Calculations on the reaction N (adatom) + Si (top layer) → N (top layer) + Si (adatom) (an adatom's exchange into the top layer) on clean strained Si(001)-(2×1), ε$_∥$ = −1.5% (cell cross-section 2.29 nm² parallel to the surface) with rev-vdW-DF2//r2SCAN+rVV10 (remark: not checked against measurements) yield a reaction energy of 0.33 eV and a reaction energy (to the product, at the best site found) of 0.17 eV.